formula  space group  system  method  remark  result  measured
ordered Rb0.5Cs0.5ZnAs0.25P0.75  Cm, no. 8  -  r2SCAN  -  calculated band gap 0.8 eV  -
LiSiNO  R3m  -  PBEsol  -  long-wavelength refractive index (mean over directions) 1.882; birefringence (extraordinary less ordinary index) -0.175  -
BaBe2PAs  I4mm  -  PBEsol  -  lowest optical phonon at the zone centre (negative if imaginary) 87.48 cm⁻¹  -
BaSrCuAs2  Cmc21, no. 36  [001], [010] shear strain component = +4.5%  r2SCAN  doubtful: it relaxed to a cell whose proportions differ from the given one's by over 8%  lowest optical phonon at the zone centre (negative if imaginary) 43.17 cm⁻¹  -
Be2PbZnTe4  P3m1, no. 156  using the Be2HgZnTe4 cell parameters  HISS+SOC  -  calculated smallest direct gap 1.294 eV  -
ordered Al0.25In0.25Ga0.5As0.75Sb0.25  Amm2, no. 38  biaxial ε∥ = +1.5%, (001) plane  r2SCAN  -  longest distance from In to its first shell of neighbours 2.715 Å; strain normal to the (001) plane -1.441 %  -
Sn7S5SeTe  R3m, no. 160  using the Pb7S5SeTe cell parameters  MACE-MPA-0 (machine-learned potential)  without LO-TO splitting  highest zone-center phonon 226 cm-1  -
SrAg2Y  Fm-3m, no. 225  -  HSE06  without LO-TO splitting  highest zone-center phonon 143 cm-1  -
CdAgPO4  I-4, no. 82  -  MACE-MPA-0 (machine-learned potential)  -  elastic constant C44 12.86 GPa; Poisson's ratio (Hill average) 0.409; longitudinal speed of sound in a polycrystal 3.827 km/s; transverse speed of sound in a polycrystal 1.499 km/s; elastic Debye temperature 197.9 K  -
ordered Sr0.5Ca0.5Bi2O4  Cm, no. 8  -  LAK  -  calculated band gap 3.1 eV  -
zinc blende gallium mononitride  F-43m, no. 216  biaxial ε∥ = -1.6%, (001) plane  HSE06  -  calculated band gap 3.1 eV  unstrained GaN (zincblende, F-43m): band gap = 3.3 eV (0 K)
Ba2Sn3O8  C2/m, no. 12  biaxial ε∥ = +1.5%, (001) plane  HISS  -  calculated band gap 4.9 eV  -
ordered SrZnGe0.5Sn0.5  P-6m2, no. 187  -  PBEsol  -  lowest optical phonon at the zone centre (negative if imaginary) 51.94 cm⁻¹  -
CuZrGe  I4/mmm, no. 139  -  r2SCAN  doubtful  Drude plasma energy (mean over directions) 4.102 eV; Drude plasma energy (in the basal plane) 4.294 eV; Drude plasma energy (along c) 3.688 eV; resistivity times mean free path, ρλ (along c) 22.64 10⁻¹⁶ Ω m²  -
Y5AlN6  Cmmm, no. 65  -  PBEsol  -  volume 14 Å³/atom  -
Lu3ScS3O4  Amm2, no. 38  -  HSE06  -  calculated band gap 2.9 eV  -
AgBTe2  C2/m, no. 12  -  PBEsol  without LO-TO splitting  highest zone-center phonon 988 cm-1  -
AgPN2  I-42d, no. 122  -  LDA+U  -  calculated band gap 1.9 eV  -
ordered Zr0.25Ti0.75F2  R3m, no. 160  -  HSE06+D3  -  calculated band gap 2.2 eV  -
Hg3SeTe2  Imm2  -  MS-B86bl  -  formation energy -0.2 eV/atom  -
AgCuGa2Te3S  Cm, no. 8  -  PBEsol  -  volume 26 Å³/atom  -
LaPbSbO6  P312, no. 149  at p = 10 GPa  evGW0@PBEsol  -  calculated band gap 4.1 eV  -
In4Co  I4/mmm  -  PBEsol  -  lowest optical phonon at the zone centre (negative if imaginary) 15.71 cm⁻¹  -
K3GeSe3  C2/m, no. 12  -  r2SCAN  -  lattice constant a 9.085 Å; lattice constant b 12.91 Å; lattice constant c 8.474 Å; density 3.194 g/cm³; mean distance to the nearest neighbour 2.777 Å; β of the conventional cell 116.7 °  K3GeSe3 (phase not stated): density = 3.23 g/cm³ (single crystal, directly measured)